Calculated properties

At the DD-PBE0 on HSE06 geometries level, a Ti interstitial (Ti_{i}) in 4H-SiC (4H polytype, charge 0, spin 1, about Cs symmetry, nucleus: Si with 4 C at 1.79 to 1.99 Å and 1 Ti at 2.22 Å, 2.22 Å from the atom with the most spin, mean of 2 alike) (remark: the ground state is unsure) shows an atomic spin population (Voronoi partitioning) of 0.059 electrons.